Computed values

RbZnP (space group P-6m2); LDA; computed smallest direct gap: 0.538 eV
Ni5Al(10-10) (space group P-62m), 3.7 Å film; LDA; magnetization M: 0.36 Bohr magnetons per atom
lanthanum diarsenide (LaAs2) (space group P21/c), (010) facet, 13.7 Å film; MGGAC (remark: doubtful); WF: 3.36 eV
RbK2OsO4(100) (space group I-4m2), 9.5 Å film; HSE06; magnetization M: 0.12 Bohr magnetons per atom
Ti2As(001) (space group Pnma), 8.1 Å film; PBEsol; density of states within about 0.2 eV of the Fermi energy: 1.074 states/eV per atom
Zr3NbAl2C2 (space group P3m1), neutral vacancy on the aluminum sublattice (next to 6 Al, 3 Nb and 3 Zr), 32-atom cell; PBEsol; density of states within about 0.4 eV of the Fermi energy: 0.517 states/eV per atom
Cd5S2SeTe2 (space group Cm), neutral vacancy on the sulfur sublattice (site 1 of 2), 30-atom cell; HSE06; computed largest energy gap near the Fermi level: 1.637 eV; computed HOMO-LUMO gap: 1.637 eV
BaRh2In9 (space group P6/mmm), indium-site cadmium (10-fold site), 1 in 18; PBEsol; energy of substitution: 0.01 eV
Mg2PtPd3(100) (space group Cmmm), 4.0 Å film; r²SCAN; surface energy: 1.60 J/m^2
Pt2CuAl(100) (space group I4/mmm), 8.0 Å film; PBEsol; WF: 5.00 eV
Na2Li4W3O12 (space group P-1); PBEsol; electron band mass: 0.81 mₑ
In2GaAs3(110) (space group C2221), 11.3 Å film; PBEsol; mean nearest-neighbor separation: 2.575 Å; film thickness t from the outermost nuclear positions: 9.934 Å; shortest interatomic distance: 2.473 Å
KNa2GaH6 (space group Fm-3m); HSE12s (remark: doubtful: the cell and its end members may not have kept one structure); mixing energy relative to K3GaH6 and Na3GaH6 in the Fm-3m structure: 114.0 meV/atom
Co2PdNi(11-20) (space group P-6m2), 7.7 Å film; vdW-DF2; WF: 4.57 eV
TiAgF6 (space group P-1); PBE0; computed HOMO-LUMO gap: 3.329 eV; maximum local spin moment: 0.705 Bohr magnetons
Tl2ZrS3 (space group P21/m), neutral vacancy on the sulfur sublattice (3-fold site), 24-atom cell, from the pure elements; rVV10; defect formation energy: 3.56 eV
InAs (space group P42/mnm), neutral In vacancy, 32-atom cell, In-rich; r²SCAN+D3(BJ) (remark: doubtful); defect formation energy: 3.86 eV
LiScAuAl(110) (space group F-43m), 4.5 Å film; TASK; ionization potential (IP): 2.89 eV
ordered W0.75Mo0.25C (space group Imm2); PET-OMat-S (machine-learned potential); VRH shear modulus G: 255.2 GPa; aggregate Young's modulus Y (VRH): 621.8 GPa; Poisson's ratio ν_H in the Hill approximation: 0.218; longitudinal sound speed in the polycrystalline material: 7.190 km s⁻¹; v_t (polycrystal): 4.315 km s⁻¹; elastic Debye temperature θ_D: 648.3 K
Al8PAs3Sb4 (space group R3m), antimony-site tin (site 1 of 4), 25% Sn; HSE06 (remark: doubtful); net spin magnetization integrated over the cell: 0.000 Bohr magnetons; maximum local spin moment: 0.000 Bohr magnetons
InClBr2 (space group C2), sheet, 3 layers; HLE17; electron affinity: 5.71 eV
UCoGa5 (space group P4/mmm), neutral uranium antisite on the cobalt site, 28-atom cell; r²SCAN (remark: doubtful); density of states within about 0.4 eV of the Fermi energy: 0.705 states/eV per atom; spin polarisation near the Fermi level: -0.74 %; net spin magnetization integrated over the cell: 2.153 Bohr magnetons; maximum local spin moment: 2.119 Bohr magnetons
BaAgSi (space group Immm), (100) surface, 6.7 Å film; r²SCAN; density of states within about 0.2 eV of the Fermi energy: 0.635 states/eV per atom
Ba4Ga6Al8SiGe (space group I-42m); r²SCAN (remark: doubtful); density of states within about 0.4 eV of the Fermi energy: 0.201 states/eV per atom
Ca3Cu3AsPSb (space group P-62c); PET-OMAD-S (machine-learned potential); formation energy from the elements: -0.74 eV/atom
FeCuO(100) (space group P4/nmm), 11.3 Å film; PBEsol (remark: not the ground state); magnetization M: 1.07 Bohr magnetons per atom
ordered HgSe0.5Te0.5(100) (space group P-4m2), 15.7 Å film; HISS+SOC; electron affinity: 4.72 eV
Zr2SnPtSe8 (space group P3m1), neutral Se interstitial, 36-atom cell; HSE06+D3(BJ); computed largest energy gap near the Fermi level: 0.363 eV; computed HOMO-LUMO gap: 0.363 eV
Mn2Co2SiGe (space group P-6m2), (11-20) surface, 7.9 Å film; PBEsol; magnetization M: 1.03 Bohr magnetons per atom
Sc4Pd2NiZn (space group R-3m), zinc-site cadmium, 1 in 4; r²SCAN; density of states within about 0.4 eV of the Fermi energy: 0.671 states/eV per atom
magnesium cyanamide (MgCN2) (space group P63/mmc), magnesium-site antimony, 1 in 18; LDA (remark: doubtful: it includes the strain energy of another functional's geometry); energy of substitution: 6.50 eV
Mg2HgZn2Se5 (space group Cm), neutral vacancy on the zinc sublattice (site 1 of 2), 30-atom cell, from the pure elements; r²SCAN+D4; defect formation energy: 3.87 eV